Q: What does r2SCAN on HSE06 geometries give for a hafnium atom occupying a zirconium lattice site neighboring an oxygen self-interstitial in monoclinic ZrO₂ (charge -1, spin 1/2, about C1 symmetry, nucleus: O with 3 Zr at 2.05 to 2.16 Å, 2.51 Å from the atom with the most spin) (remark: this charge is never the stable one; the sign means little, as η is near 1)?
A: The oxygen-17 quadrupole coupling constant (QCC) is 0.74 MHz.

Q: What does LAK on r2SCAN geometries give for an O atom (bonded to 1 In, 2 Ga and 1 Zn; 2.47 Å from the defect) at interstitial H (charge +1; as a hydroxyl; nearest metals Zn at 2.4 Å, Ga at 2.4 Å, In at 2.4 Å, Zn at 2.6 Å and In at 2.7 Å) in a-InGaZnO (In:Ga:Zn = 2:1:3) (remark: such values missed their lab check; a learned potential made the glass; includes a lasting rearrangement of the glass)?
A: The C_Q(¹⁷O) is -3.33 MHz.

Q: What does HSE06 give for an O atom (bonded to 3 Al at 1.77 to 2.00 Å; 2.2 Å from the defect's centre; 5.4 Å into the amorphous Al2O3 from the other interface) at an O vacancy (charge +2; 5.1 Å into the amorphous Al2O3 from the interface) in a stack of a-Al₂O₃/a-InGaZnO₄ stack (remark: one small model of the interface; includes a wider rearrangement of the stack)?
A: The ground-state IAO charge of O is -0.87 e.

Task: estimate the HSE06 result for N-for-Si substitution near the SiO₂/Si(001) interface (1.5 Å into Si from interface 2, site bonded to 2 O and 2 Si) (remark: one site in one model; shallow levels aren't counted; a nearby site is lower; a lower state of another sort isn't counted; includes a wider rearrangement of the stack; its rebonding leaves an atom further out short of a bond).
Answer: stable defect charge at EF − EV = 0, with EV that of Si 0.00 e and stable charge state at the Si CBM -1 e

Q: What does PBEsol on HSE06 geometries give for Ca on Al's site next to F on O's site in alpha-Al2O3 (R-3c) (charge +2, spin 1, about C1 symmetry, nucleus: Al with 6 O at 1.80 to 2.04 Å, 6.44 Å from the atom with the most spin)?
A: The ²⁷Al quadrupolar coupling constant is 5.27 MHz and the net spin within the atom's Voronoi cell is -0.005 electrons.

Q: What does HSE06 give for an aluminum atom occupying a zinc lattice site neighboring a copper atom occupying a zinc lattice site in wurtzite ZnO (most stable geometry for each charge state) (remark: its two charges lie on unlike sites or axes; not checked against measurements)?
A: The charge-state transition level (+/0) referenced to the VBM is 2.32 eV, the pressure coefficient of the (+1/0) transition level relative to the valence band maximum is 4 meV/GPa and the rate of change with pressure of EC − ET for the (+1/0) level is 12 meV/GPa.

Q: What does LAK on r2SCAN geometries give for an O atom (bonded to 2 In and 2 Zn; 3.14 Å from the defect) at an O vacancy (charge +2; the missing O was bonded to 2 In and 2 Zn; nearest metals In at 2.4 Å, In at 2.4 Å, Zn at 2.5 Å, Zn at 2.5 Å and Zn at 2.8 Å) in amorphous In-Zn oxide (In:Zn = 1:2) (remark: such values missed their lab check; a learned potential made the glass; includes a lasting rearrangement of the glass)?
A: The C_Q(¹⁷O) is 2.69 MHz.

Task: estimate the r2SCAN+rVV10 result for the reaction P-O + HCl → P-Cl + H-O of one molecule with one P-O bond in borophosphosilicate glass with three B and two P to 14 Si (modelled as Si28B6P4O75) (at one 1.57 Å bond picked for a low transition state, with the attacked P bonded to 4 O, and the leaving O to 1 P and 1 Si at an angle of 151° to the bond) (remark: this method missed its lab check on reaction energies; the glass is a bond-switching model).
Answer: ΔEr with respect to the isolated gas molecule and the empty glass host (exothermic if < 0) -0.19 eV

Q: What does r2SCAN-D4/SMD//B3LYP-D4 give for Si–O bond cleavage by H2O in the zirconium silicate cluster SiF₃-OZr(OH)₃ in aqueous solution (3 additional explicit water molecules, pure water, associative mechanism) (remark: this method missed its lab check; includes the metal's uptake of water; the metal may hold too few waters; forms with a further bridge, which can be much lower, were left out)?
A: The free energy of the pre-reaction complex with respect to the isolated reactants at 25 °C is -42.4 kJ/mol, the G_rel of the Si–O bond-forming, H-transfer transition state TS1 (25 °C, zero at separated reactants) is -22.8 kJ/mol, the relative Gibbs energy of intermediate 1 (adduct, 25 °C, separated reactants = 0) is -50.3 kJ/mol, the G(TS2, 2 H transfers) − G(separated reactants) at 25 °C is -10.8 kJ/mol, the free energy of intermediate 2 (an adduct) with respect to the isolated reactants at 25 °C is -35.0 kJ/mol and the ΔG‡ for Si-O bond formation via TS3 measured from the separated reactants at 25 °C is -7.7 kJ/mol.

Task: estimate the r²SCAN result for H interstitial in amorphous In-Y-O (In:Y = 5:1) (charge +1, as a hydroxyl whose O is bonded to In at 2.20 Å, In at 2.25 Å, Y at 2.38 Å, Y at 2.92 Å, with the next O 1.78 Å from H) (remark: a learned potential made the glass; this method's wavenumbers just missed their lab check).
Answer: R_O-H 0.994 Å

Task: estimate the B2GP-PLYP-D3(BJ)//ωB97X-D3(BJ) result for the gas-phase dissociative electron attachment e⁻ + Mn(iPr-amd)2 → Mn(iPr-amd) + iPr-amd⁻ (iPr-amd: N,N'-diisopropylacetamidinato) (remark: not checked against measurements).
Answer: thermodynamic threshold energy at 0 K 2.27 eV

Q: What does ωB97M-V//ωB97X-D3(BJ) give for the gas-phase silylation Ir(hfac)(CO)2 + Si2H6 → Ir(SiH3)(CO)2 + SiH3OC(CF3)(CHC(CF3)(O)) (hfac: hexafluoroacetylacetonate)?
A: The Eckart tunneling coefficient of the highest-lying transition state at 100 °C is 1, the Eckart tunneling coefficient of the highest-lying transition state at 200 °C is 1, the Eckart tunneling coefficient of the highest-lying transition state at 300 °C is 1 and the Eckart tunneling coefficient of the highest-lying transition state at 400 °C is 1.

Q: What does RPBE at r2SCAN's lattice give for O on Sb's site in zinc-blende GaSb (F-43m) (charge +1, C3v symmetry, local vibrational mode: the highest of 3, 2-fold degenerate)?
A: The harmonic frequency calculated in the 64-atom host supercell with one k-point is 353 cm^-1.

Task: estimate the r2SCAN+rVV10 result for the etch step (*Ge)3Ge(OH) + H2O(g) → (*Ge)2Ge(OH)2 + *GeH (H2O breaking the Ge-Ge back bond) on Ge(111), with one H on each top Ge atom (1.25 nm² cell).
Answer: change Δp in the outward component of the cell's electric dipole moment from the starting surface to the activated complex 0.04 e Å, Hirshfeld partial charge on the reacting oxygen in the transition state -0.20 e, Hirshfeld partial charge on the reacting hydrogen in the transition state 0.01 e and dipole change Δμ per cell along the outward surface normal (adsorbed-product state minus starting surface) -0.03 e Å

Q: What does HISS + transition-state theory with a kT/h prefactor give for an O dangling bond (backed by two Hf) near the interface of amorphous HfO₂ on monolayer MoS₂ (1.2 Å into the amorphous HfO2 from interface 1, total charge 0, reaction: O-H → bare O + H on a nearby anion) (remark: one path at one site in one model; not checked against measurements)?
A: The log10 of the ZPE-corrected forward rate constant in s⁻¹ at 125 °C is 1.5 and the log10 of the ZPE-corrected forward rate constant in s⁻¹ at 400 °C is 6.4.

Task: estimate the PBEsol on rescaled r2SCAN geometries result for interstitial sulfur in orthorhombic TiSi (Pnma) (lowest-energy site, S coordinated by 4 Ti and 4 Si, S from H₂S with H₂ as by-product) (remark: not checked against measurements).
Answer: energy of solution ΔE_sol (ZPE not included) 2.73 eV and E_sol incl. r2SCAN ZPE 2.66 eV

Q: What does r2SCAN+rVV10 give for a Si dangling bond (backed by three C) near the interface of SiO2 on the polar faces of 4H-SiC (0.8 Å into the 4H-SiC from interface 1, the Si face, (0001), of 4H-SiC against SiO2, total charge 0, reaction: Si-H + H′2 → Si-H′ + HH′) (remark: one path at one site in one model; an end point may not be fully relaxed; the reactants have a lower arrangement; the products have a lower arrangement; the same calculation in HSE06 missed its lab check)?
A: The energy of the final state relative to the initial state is 0.00 eV.

Task: estimate the r2SCAN-D4/SMD//B3LYP-D4 result for aqueous hydrolysis of Si(OH)₃-OH at the Si–O linkage (4 additional explicit water molecules, pure water, associative mechanism) (remark: this method missed its lab check).
Answer: Gibbs free energy barrier at 25 °C (largest rise from the reactants or any preceding minimum) 72.8 kJ/mol and log10(k_Eyring/s⁻¹) per bond at 25 °C in pure water 0.0

Task: estimate the BEEF-vdW on rev-vdW-DF2 geometries result for an ordered monolayer of the phosphonic acid C2H7O3P (R-PO(OH)2 → RPO3H* + H*, R = ethyl, H* on a surface anion) on clean GaN(101̄0) (packing density 3.04 molecules/nm², 1 per supercell) (remark: this kind of calculation missed its lab check; such changes were mostly too negative; protons moved, so the layer isn't quite the equation's product).
Answer: work function shift relative to the uncoated surface, from the vacuum potential step in the absence of band bending 0.52 eV

Task: estimate the rev-vdW-DF2 result for the band of the antisymmetric C-H stretch of CH2 bonded to C and Zn (mixed with the antisymmetric C-H stretch of CH3 bonded to C; one mode per cell) at the reacting site after the step ZnEt2 → ZnEt* + Et* on Ru(0001) with no preadsorbed species (A_cell = 1.0 nm²) (remark: not checked against measurements; the product may have lower forms).
Answer: infrared intensity per cell for polarization perpendicular to the surface 0.1 km/mol

Q: What does PBE0-D3(BJ)//ωB97X-D3(BJ) give for the gas-phase dissociative ionization e⁻ + ScH(tBu)2 → Sc(tBu)2⁺ (rearranged) + H + 2 e⁻ (remark: not checked against measurements)?
A: The thermodynamic threshold energy at 0 K is 7.87 eV.

Q: What does r²SCAN give for the recoil ejection of MoCl5 from the surface of Cl-dosed single-layer MoS₂, 8.6 Cl per nm² (whole MoCl₅ group kicked along the outward surface normal, 1 Mo–S bond to the surface, group's Mo atom 1.66 Å below the topmost atom, 1.40 nm² cell, 0 K)?
A: The pre-recoil Mo–S bond distance between the kicked species and the surface is 2.49 Å, the mean r(Mo-Cl) in the group before the kick is 2.33 Å, the total Bader charge of the group before recoil is -0.20 e, the Bader charge on the kicked Mo atom before the kick is 1.83 e and the average net atomic charge (Bader) per S atom bonded to it before the recoil is applied is -0.21 e.

Q: What does r2SCAN ΔSCF on r2SCAN+rVV10 geometries give for a surface Ti atom (bonded to 8 Si, and to C and Ru of the adsorbate; level with the adsorbate-free surface's top heavy atom; one of 2 alike) beside intact adsorbed RuCp2 on bare (001) surface of C54-TiSi₂ (0.64 nm⁻² coverage) (remark: its lab check passed, but had no case like this; the thin slab distorts; the surface is metastable, as it has a lower form; partly dissociated, with a bond stretched by over 18%; its calibration, in a metal, may not carry over; a bond of the surface opens)?
A: The Ti 2p3/2 binding energy (referenced to the Fermi level, calibrated to one measured line) is 453.99 eV.

Q: What does r²SCAN give for Sn on Se's site in zinc-blende ZnSe (F-43m) (neutral, 2 unpaired electrons) (remark: rough, as its electronic state depends on the k-points; rough, as a distortion around the defect is nearly unstable)?
A: The on-site IFC of Sn (softest axis) is 4.1 eV/Å², the middle eigenvalue of the on-site force-constant matrix of Sn is 6.0 eV/Å² and the on-site spring constant k_max of tin in the direction of greatest stiffness is 9.1 eV/Å².